DFT results

r²SCAN-D4//ωB97X-D3(BJ) predicts that the gas-phase dissociative electron attachment e⁻ + LaH2(OH) → LaH2 + OH⁻ (remark: not checked against measurements) has a 0 K thermochemical threshold energy of 3.65 eV. ωB97M-V//ωB97X-D3(BJ) predicts that the gas-phase dissociative ionization e⁻ + CH2=CMeCOOMe → CH3C(CH2)CO2 + CH3⁺ + 2 e⁻ (parent molecule: methyl methacrylate) has a 0 K thermochemical threshold energy of 13.50 eV. r²SCAN-D4//ωB97X-D3(BJ) predicts that the gas-phase dissociative electron attachment e⁻ + RhCl2 → RhCl + Cl⁻ (remark: not checked against measurements) has a 0 K thermochemical threshold energy of -0.09 eV. ωB97M-V//ωB97X-D3(BJ) gives the gas-phase dipolar dissociation e⁻ + Ti(SiCl3)Cl3 → TiCl3⁻ + SiCl3⁺ + e⁻ (remark: not checked against measurements; far from the other functionals) a 0 K thermochemical threshold energy of 7.23 eV. PBE0-D3(BJ)//ωB97X-D3(BJ) predicts that the gas-phase EI fragmentation pathway NbF5(OH2) + e⁻ → [NbF5]⁺ + H2O + 2e⁻ (remark: not checked against measurements) has a 0 K thermochemical threshold energy of 13.87 eV. B2GP-PLYP-D3(BJ)//ωB97X-D3(BJ) predicts that the electron-induced dipolar dissociation of gaseous HC3N into C2H⁺ and CN⁻ (parent molecule: cyanoacetylene) (remark: not checked against measurements) has a 0 K thermochemical threshold energy of 14.35 eV. PBE0-D3(BJ)//ωB97X-D3(BJ) predicts that gas-phase negative ion formation via e⁻ + TiF(OH) → Ti(OH) + F⁻ (remark: not checked against measurements; a ground state's spin is unsure) has a 0 K thermochemical threshold energy of 3.21 eV. PBE0-D3(BJ)//ωB97X-D3(BJ) gives the appearance of Cl⁺ from gaseous OsO2Cl under electron impact (co-products: OsO2 + 2 e⁻) (remark: not checked against measurements) a 0 K thermochemical threshold energy of 17.11 eV. r²SCAN-D4//ωB97X-D3(BJ) predicts that the gas-phase dipolar dissociation e⁻ + Pt(C2H4)(CO)3 → Pt(C2H4)(CO)2⁻ + CO⁺ + e⁻ (remark: not checked against measurements) has a 0 K thermochemical threshold energy of 13.60 eV. B2GP-PLYP-D3(BJ)//ωB97X-D3(BJ) predicts that the dipolar dissociation (DD) channel e⁻ + H2Se → H⁻ + [SeH]⁺ + e⁻ (gas phase) (remark: not checked against measurements) has a 0 K thermochemical threshold energy of 12.41 eV. r²SCAN-D4//ωB97X-D3(BJ) gives the gas-phase ion-pair formation e⁻ + ZrCpBr2 → ZrBr2⁺ + Cp⁻ + e⁻ (remark: not checked against measurements) a 0 K thermochemical threshold energy of 10.00 eV. B2GP-PLYP-D3(BJ)//ωB97X-D3(BJ) predicts that the dipolar dissociation (DD) channel e⁻ + AlOCl → O⁻ + [AlCl]⁺ + e⁻ (gas phase) (remark: not checked against measurements) has a 0 K thermochemical threshold energy of 12.13 eV. PBE0-D3(BJ)//ωB97X-D3(BJ) predicts that the gas-phase dissociative ionization e⁻ + IrS → Ir⁺ + S + 2 e⁻ (remark: not checked against measurements; includes a large, rough spin-orbit shift; a ground state's spin is unsure) has a 0 K thermochemical threshold energy of 13.07 eV. B2GP-PLYP-D3(BJ)//ωB97X-D3(BJ) predicts that gas-phase negative ion formation via e⁻ + SbF5 → SbF4 + F⁻ (remark: not checked against measurements) has a 0 K thermochemical threshold energy of 0.86 eV. r²SCAN-D4//ωB97X-D3(BJ) gives the reaction GeBrI3(g) + e⁻ → GeBrI2⁺(g) + I(g) + 2e⁻ (remark: not checked against measurements) a 0 K thermochemical threshold energy of 10.04 eV. ωB97M-V//ωB97X-D3(BJ) predicts that the gas-phase dissociative electron attachment e⁻ + PhNHMe → C6H6N⁻ (SMILES [NH]c1ccccc1) + CH3 (parent molecule: N-methylaniline) (remark: not checked against measurements) has a 0 K thermochemical threshold energy of 1.55 eV. ωB97M-V//ωB97X-D3(BJ) gives the gas-phase dissociative electron attachment e⁻ + SiI(NMe2) → SiI⁻ + NMe2 (remark: not checked against measurements) a 0 K thermochemical threshold energy of 2.54 eV. CCSD(T)//ωB97X-D3(BJ) predicts that the dipolar dissociation (DD) channel e⁻ + CH2ClBr → H⁻ + [CHClBr]⁺ + e⁻ (gas phase) (remark: not checked against measurements) has a 0 K thermochemical threshold energy of 11.55 eV. PBE0-D3(BJ)//ωB97X-D3(BJ) predicts that the gas-phase dissociative ionization e⁻ + HfCl(NH2)2 → HfCl(NH2)⁺ + NH2 + 2 e⁻ (remark: not checked against measurements) has a 0 K thermochemical threshold energy of 11.23 eV. B2GP-PLYP-D3(BJ)//ωB97X-D3(BJ) gives the gas-phase dissociative electron attachment e⁻ + AsH2(OtBu) → AsH2 + OtBu⁻ (remark: not checked against measurements) a 0 K thermochemical threshold energy of 1.02 eV. r²SCAN-D4//ωB97X-D3(BJ) predicts that the gas-phase dissociative ionization e⁻ + BOF2 → BF2 + O⁺ + 2 e⁻ (remark: not checked against measurements) has a 0 K thermochemical threshold energy of 19.40 eV. PBE0-D3(BJ)//ωB97X-D3(BJ) predicts that the gas-phase dissociative ionization e⁻ + TiCpMe → TiCp + CH3⁺ + 2 e⁻ (remark: not checked against measurements; a ground state's spin is unsure) has a 0 K thermochemical threshold energy of 12.90 eV. ωB97M-V//ωB97X-D3(BJ) predicts that the gas-phase dissociative ionization e⁻ + GeCl3(Me-amd) → GeCl2(Me-amd) + Cl⁺ + 2 e⁻ (Me-amd: N,N'-dimethylacetamidinato) (remark: not checked against measurements) has a 0 K thermochemical threshold energy of 16.74 eV. B2GP-PLYP-D3(BJ)//ωB97X-D3(BJ) gives electron-attachment-induced N2 loss from gas-phase Co(CO)2(NO)(N2) giving Co(CO)2(NO)⁻ (remark: not checked against measurements) a 0 K thermochemical threshold energy of -0.99 eV.